Formula & Case & Method & Remark & Result \\
\hline
α-cristobalite SiO2(101) with 4.9 single silanols per nm² & reaction O-WF5* + H2O2 → O-WF4(OOH)* + HF (co-reactant's ligand exchange; following O-H* + WF6 → O-WF5* + HF; the grafted W is bonded to one O of the surface), 1.63 nm² cell & r2SCAN+rVV10 & not checked against measurements & binding energy before reaction (negative if bound) -0.76 eV; overall reaction energy, from separated reactants to separated products 0.30 eV; reaction energy for the lowest-energy site found, between separated reactants and separated products -0.08 eV; energy of the adsorbed products relative to the separated reactants, before desorption 0.03 eV; desorption energy of the gaseous product 0.27 eV \\
H-covered Si(001)-2×1 & reaction SnCl4(g) + H* → SnCl3* + HCl(g) (exchange with a surface group; the two bonds swap partners) at a surface Si atom, 2.36 nm² cell & RPBE//r2SCAN+rVV10 & not checked against measurements & binding energy before reaction (negative if bound) 0.39 eV \\
bare Cu2O(111) facet & reaction HfCl4 → HfCl3* + Cl* (dissociative adsorption), lateral cell area of 1.24 nm² & RPBE//r2SCAN+rVV10 & not checked against measurements; the reference surface relaxed to a lower form & binding energy before reaction (negative if bound) -0.89 eV; E_rxn (product vs. separated reactants) -1.28 eV \\
amorphous InGaZnO4 surface with an OH density of 6.9 nm⁻² & reaction O-Sn(NMe2)3* + H2O → O-Sn(NMe2)2(OH)* + HNMe2 (co-reactant's ligand exchange; following O-H* + Sn(NMe2)4 → O-Sn(NMe2)3* + HNMe2; the grafted Sn is bonded to two O of the surface), lateral cell area of 1.16 nm² & rev-vdW-DF2//r2SCAN+rVV10 & not checked against measurements; one patch of a glass that a learned potential made & binding energy before reaction (negative if bound) -0.78 eV; overall reaction energy, from separated reactants to separated products -0.33 eV; reaction energy for the lowest-energy site found, between separated reactants and separated products -0.36 eV; energy of the adsorbed products relative to the separated reactants, before desorption -1.28 eV; desorption energy of the gaseous product 0.95 eV \\
β-Si3N4(0001) with 6.0 NH2 and 6.0 NH per nm² & reaction N-H* + SiI4 → N-SiI3* + HI (first ligand exchange), 1.50 nm² cell & HSE06-D3(BJ)//r2SCAN+rVV10 & not checked against measurements & binding energy before reaction (negative if bound) -0.72 eV; overall reaction energy, from separated reactants to separated products -0.63 eV; energy of the adsorbed products relative to the separated reactants, before desorption -1.19 eV; desorption energy of the gaseous product 0.57 eV \\
otherwise H-terminated Si(110) & reaction Si2H6(g) → Si2H5* + H* (dissociative adsorption) at two bonded surface atoms (bare Ge and bare Ge), lateral cell area of 1.25 nm² & HSE06-D3(BJ)//r2SCAN+rVV10 with a CCSD(T) cluster correction & not checked against measurements & binding energy before reaction (negative if bound) -0.45 eV; E_rxn (product vs. separated reactants) -1.95 eV \\
clean Ge(001)-2x1 & reaction NH3(g) → NH2* + H* (dissociative adsorption) at the two atoms of one dimer (bare Ge and bare Ge), lateral cell area of 2.56 nm² & RPBE//r2SCAN+rVV10 & not checked against measurements & binding energy before reaction (negative if bound) -0.63 eV; E_rxn (product vs. separated reactants) -0.31 eV \\
fluorinated m-ZrO2(-111) with 18.0 F/nm² & ligand transfer F* + BCl3 → Cl* + BFCl2, which hands Cl to a top Zr atom (originally bonded to 5 F and 3 O; already with 2 Cl in place of as many F), A = 1.33 nm² per surface cell & r2SCAN+rVV10 & not checked against measurements; the starting surface has a lower form; the surface is metastable, as it has a lower form & initial-state adsorption energy E_ads (negative values indicate binding) -0.50 eV \\
otherwise H-covered 4H-SiC(000-1) with bilayer steps & reaction SiH3CH3(g) → SiH2CH3* + H* (dissociative adsorption; SiH2CH3 goes to the C atom and H to the Si atom) at an atom of a step's edge and the lower terrace's nearest (bare Si and bare C), 2.62 nm² cell & HSE06-D3(BJ)//r2SCAN+rVV10 & not checked against measurements & binding energy before reaction (negative if bound) -0.89 eV; E_rxn (product vs. separated reactants) -3.14 eV; reaction energy at the most stable site found, from separated reactants to product -3.76 eV \\